The Sn(Si) defect in zinc-blende GeSi (space group F-43m) (ordered model, charge q = 0, n_def = 1×10²⁰ cm⁻³) was studied in PBEsol (partly with r²SCAN force constants) + T-matrix and Boltzmann transport (remark: the same calculation in r2SCAN missed its lab check; the real, disordered material conducts heat much less well), where its lattice thermal conductivity at 300 K (free paths limited by boundaries to 20 nm) equals 7.87 W/(m K), its lattice thermal conductivity at 300 K (free paths limited by boundaries to 100 nm) equals 16.3 W/(m K) and its lattice thermal conductivity at 300 K (free paths limited by boundaries to 1000 nm) equals 28.3 W/(m K).

Oxygen atoms inserted at random interstitial positions in tetragonal Ru2Al3 (space group I4/mmm) (3.0 defects per 100 lattice sites) was studied in DFT-PBEsol, where its root-mean-square displacement of the atoms from their lattice sites equals 0.12 Å, its largest principal strain against the perfect crystal at equal volume (in any cell, uncertain by up to 2 points) equals 2.2 %, its mean number of Al neighbors of an interstitial equals 3.1 and its mean number of Ru neighbors of an interstitial equals 1.

gaseous C4HF6 (SMILES F[C]1C(F)C(F)(F)C1(F)F) was studied in ωB97M-V//ωB97X-D3(BJ) (remark: not checked against measurements), where its adiabatic electron affinity equals 2.69 eV.

Within ωB97X-D3(BJ), gaseous As(tBu)⁻ (doublet, anion of: (tert-butyl)arsenic) is found to have a As-C distance (center to ligand) of 2.024 Å.

the C + La system (two neutral atoms in free space) (vs. Ecm, classical scattering on the repulsive part of V(r), lowest state found) was studied in scalar-relativistic MP2 (remark: not checked against measurements; less sure, as one determinant describes the pair poorly), where its momentum-transfer cross section (at 100 eV) equals 2.93 Å², its momentum-transfer cross section (at 300 eV) equals 1.70 Å², its momentum-transfer cross section (at 1000 eV) equals 0.802 Å² and its momentum-transfer cross section (at 3000 eV) equals 0.353 Å².

a freestanding Hf0.5Zr0.5O2 membrane with (010) faces and 6 cation layers, derived from the polar oIII polymorph (Pca2_1) (polar axis: c, cation order: alternating Hf/Zr planes, cell: 1×2, adsorbates: none) was studied in one-shot HSE06 on r²SCAN+rVV10 orbitals and geometries (remark: not checked against measurements; it may have no barrier to the lower form; only metastable; the k-mesh can miss a band edge), where its ionisation energy (mean of both faces) equals 8.14 eV, its electron affinity (mean of both faces) equals 2.79 eV and its calculated band gap (counting any surface states) equals 5.3 eV.

the reaction Ta(CH3OH)(CH3O)(NH)* → Ta(CH3O)(NH)* + CH3OH* on N-terminated ε-TaN(10-11) was studied in rev-vdW-DF2, where its Ta-O distance in the transition state (breaking bond) equals 3.22 Å, its magnitude of the transition state's imaginary frequency (rigid slab) equals 91 cm-1, its net Bader charge on the adsorbate in the transition state equals 0.27 e and its zero-point correction to the forward barrier equals -0.05 eV.

Within r²SCAN+rVV10, Ca:HfO2 in the antipolar Pbca phase, 3.12 cation% Ca, with compensating V_O on 1.56% of O sites (polar-phase (111) in-plane lattice, ε∥ = 0%, this phase in its lowest-energy epitaxial orientation, single quasirandom Hf31CaO63 supercell) (remark: not checked against measurements) is found to have a shortest edge of the pseudocubic cell of 5.008 Å, a middle edge of the pseudocubic cell of 5.067 Å and a longest edge of the pseudocubic cell of 5.233 Å.

the wet-etch step in which aqueous NH2OH, reacting through its O, breaks the Si-O bond of Si(OSiH3)2(OH)-OSiH3 (cluster model for SiO2) (3 additional explicit water molecules, 1 M etchant, associative mechanism) was studied in ωB97M-V/SMD//B3LYP-D4 (remark: this method missed its lab check), where its electronic energy of the product complex relative to the separated reactants equals -16.7 kJ/mol.

The reaction Hf* + F* + HBr(g) → HfBr* + HF(g) at a top Hf atom (originally bonded to 6 F) on amorphous HfOF2 model (1.39 nm² surface cell) was studied in RPBE//r²SCAN+rVV10 (remark: not checked against measurements; one site of one small amorphous model), where its reaction energy of the ligand's uptake equals 0.33 eV.

An O atom (bonded to 3 In and 1 Ga at 1.92 to 2.34 Å) in amorphous oxide of In and Ga in the atomic ratio 3:1 (melt-quench model no. 4, without defects) was studied in HSE06 on r²SCAN geometries (remark: such values missed their lab check; a learned potential made the glass), where its quadrupole coupling C_Q of ¹⁷O equals 2.95 MHz.

Within DFT-HSE06, interstitial Fe next to interstitial H in diamond cubic Si (space group Fd-3m) (charge 0, spin 3/2, about Cs symmetry, nucleus: Fe with 9 Si at 2.39 to 2.88 Å, part of the defect and with the most spin) (remark: transition-metal guests' couplings missed their lab check; the orbital term is left out, and may be large) is found to have a principal ⁵⁷Fe hyperfine value (smallest in size) of -9.47 MHz, a principal ⁵⁷Fe hyperfine value (middle in size) of -13.2 MHz, a principal ⁵⁷Fe hyperfine value (largest in size) of -19.3 MHz and a core-polarization part of the isotropic ⁵⁷Fe hyperfine coupling of -29.9 MHz.

the gas-phase dissociation Te(OEt)2⁻ → Te(OEt) + OEt⁻ was studied in ωB97M-V//ωB97X-D3(BJ) (remark: not checked against measurements), where its dissociation energy at 0 K equals 1.91 eV.

Within PBEsol ΔSCF on r²SCAN+rVV10 geometries, a Cl atom (bonded to P of the surface) of reacted Cl2 (split into Cl (on In) and Cl (on P)) on clean (110)-oriented InP surface (at a coverage of 0.68/nm²) (remark: its lab check passed, but had no case like this; other products may be lower) is found to have a core-level Cl 2p3/2 binding energy (from the vacuum level of the adsorbate-free surface, calibrated to one measured line) of 204.22 eV.

Within r²SCAN+rVV10, the reaction NH3(g) + CH3* → NH2* + CH4(g) (exchange with a surface group; the molecule's H atom bonds to the surface group's C atom, and the rest of the molecule stays on the surface) at a surface Ga atom on otherwise H-covered GaN(0001), with one Mg atom in the nearest like top site that isn't bonded to the site (H on three top atoms in four, a neighbouring Ga bears H, 1.05 nm² cell) (remark: other bonds change too; the surface rearranged as it relaxed) is found to have a Bader charge of the reacting Ga atom at the transition state of 1.64 e, a Bader charge of the reacting C atom at the transition state of -0.44 e, a Bader charge of the reacting N atom at the transition state of -1.26 e and a Bader charge of the reacting H atom at the transition state of 0.35 e.

the reaction AlH3Cl* → AlH2Cl* + H* on Al-terminated θ-CuAl2(001) was studied in optB88-vdW//rev-vdW-DF2 (remark: this method puts whole depositions too far uphill), where its reaction energy (each species adsorbed separately) equals 0.24 eV.